We ran PBE+rVV10L on a (101)-oriented surface of NiCoSi4 in #123 (12.3 Å film) and found that its work function Φ is 4.96 eV.

When NbAsO5 (niobium oxide arsenate) in #129 is calculated with hybrid DFT (HSE06), the calculated widest DOS gap near the Fermi level E_F is 5.035 eV and the calculated occupied-unoccupied gap is 5.035 eV.